## NbTaHfC3 (I4mm)
PET-MAD-S 1.6 (machine-learned potential) results
elastic tensor component C44: 117.8 GPa

## MoTaN2 (P-3m1)
PET-OMAD-S (machine-learned potential) results
elastic tensor component C44: 261.8 GPa